First-principles data

Calculations on the intermediate in the aqueous cleavage of the Si-Cl bond of Si(SiH3)3-Cl (a cluster model of silicon after a halogen's etch) by acid hydrolysis with H3O⁺ (2 further explicit waters, etchant at 1 mol/L, associative path; at this point: adduct) with ωB97M-V/SMD//B3LYP-D4 yield a Si-Cl Wiberg bond order (bond to the leaving group) of 0.21, an intrinsic atomic orbital charge on the central Si of 0.34 e, an intrinsic atomic orbital charge on the leaving Cl of -0.58 e and a Si-O Wiberg bond order (new bond) of 0.47.